Formula, Symmetry, Case, Theory, Remark, Result
Al8Mo3, No. 12, "0.2 at.% excess Al, cell with β = 101°", RPBE + dilute-defect thermodynamics, the same calculation in r2SCAN missed its lab check on diffusion in compounds; a lower path may exist, "effective activation energy at 300 °C of diffusion by the Mo vacancy, formation plus migration (along b) 3.72 eV; effective activation energy at 300 °C of diffusion by the Al antisite-vacancy pair, formation plus migration (along b) 3.68 eV; effective activation energy at 300 °C of diffusion by the Mo antisite-vacancy pair, formation plus migration (along b) 6.44 eV; effective activation energy at 300 °C of diffusion by the divacancy, formation plus migration (along b) 4.89 eV; effective activation energy at 300 °C of diffusion by the Mo interstitial, formation plus migration (along b) 7.11 eV"
Mo5Si3, No. 140, 0.2 at.% excess Mo, RPBE + dilute-defect thermodynamics, the same calculation in r2SCAN missed its lab check on diffusion in compounds, "effective activation energy at 300 °C of diffusion by the Mo vacancy, formation plus migration (along c) 3.33 eV; effective activation energy at 300 °C of diffusion by the Si vacancy, formation plus migration (along c) 1.54 eV; effective activation energy at 300 °C of diffusion by the Mo antisite-vacancy pair, formation plus migration (along c) 4.10 eV; effective activation energy at 300 °C of diffusion by the Si antisite-vacancy pair, formation plus migration (along c) 6.48 eV; effective activation energy at 300 °C of diffusion by the Mo interstitial, formation plus migration (along c) 6.16 eV; effective activation energy at 300 °C of diffusion by the Si interstitial, formation plus migration (along c) 5.49 eV"